First-principles data

Compound  Case  Method  Remark  Infrared intensity (per cell, field normal to the surface) [km/mol]
amorphous InGaZnO4 with 6.9 OH per nm²  band of the O-H stretch of OH bonded to Ga (one mode per cell) at the reacting site before the step O-ZrCl3* + H2O → O-ZrCl2(OH)* + HCl (earlier: ZrCl4 binds at O-H and loses Cl as HCl), 1.2 nm² cell  rev-vdW-DF2  not checked against measurements; one small patch, and a learned potential made the glass; other bonds also changed, which the equation doesn't show  11